DFT results

r²SCAN gives a Sc-on-In substitution (Sc_In) in IGZO (R3m, #160) (modeled as ordered, uncharged defect) a displacement of Sc from the lattice site of 0.02 Å.